Computed values

* monoclinic ZrO2 (space group P21/c), Sn on Zr's site, charge +1, spin 1/2, about C1 symmetry, nucleus: Zr with 7 O at 2.04 to 2.25 Å, 2.22 Å from the atom with the most spin: PBEsol on HSE06 geometries (remark: the isotropic part lacks core polarization) Zr-91 spin-dipolar hyperfine constant A_dip (A∥ = A_iso + 2A_dip) 0.25 MHz